CCSD(T) with measured sublimation enthalpies and rev-vdW-DF2's formation energy of the solid gives the reaction 2 NiCp2(g) + 3 SiH2Cl2(g) → Ni2Si(s) + 4 CpH(g) + 2 SiCl2(g) + 2 HCl(g) a reaction enthalpy at 298 K of 2.51 eV.

r2SCAN+rVV10 gives an O vacancy at the 180° domain wall on (100) in polar orthorhombic (Pca2₁) ZrO2 (with the tetragonal pattern reversed and the polar layers in register, charge +2, defect at (0.25, 0.25, 0.25) of the non-polar parent's cell, 4-fold O site, one defect per 51 Å² of wall) (remark: not checked against measurements; uncorrected for its images' field, which can attract the wall) a size of its energy difference between the two domains of 0.002 eV.